First-principles data

Tl3NpSn2S6 [C2/m] was studied in r2SCAN+rVV10, where its Fermi-level DOS including spin-orbit effects equals 0.40 per eV per atom.
Within r2SCAN meta-GGA, ScCoIr₂B (scandium cobalt iridium boride) [P4/mmm] is found to have a Fermi-level DOS including spin-orbit effects of 0.28 per eV per atom and an E_coh (SOC) of 6.13 eV per atom.
Within r2SCAN meta-GGA, intermetallic SrFeSn₃ [I4mm] is found to have a Fermi-level DOS including spin-orbit effects of 0.59 per eV per atom.
NiIrTe₄ (nickel iridium telluride) [P2/m] was studied in r2SCAN+rVV10, where its Fermi-level DOS including spin-orbit effects equals 0.32 per eV per atom.
CuTa4Te4Se4 [F-43m] was studied in r2SCAN meta-GGA, where its Fermi-level DOS including spin-orbit effects equals 0.49 per eV per atom.
Hf₃Al₃C (hafnium aluminum carbide) [Fd3̄m] was studied in r2SCAN meta-GGA, where its Fermi-level DOS including spin-orbit effects equals 0.66 per eV per atom and its E_coh (SOC) equals 5.80 eV per atom.
Within r2SCAN meta-GGA, K₂PaTeO₆ [P4mm] is found to have a Fermi-level DOS including spin-orbit effects of 0.15 per eV per atom.
intermetallic Fe₃Pt [Fm3̄m] was studied in r2SCAN meta-GGA, where its Fermi-level DOS including spin-orbit effects equals 0.52 per eV per atom and its E_coh (SOC) equals 4.92 eV per atom.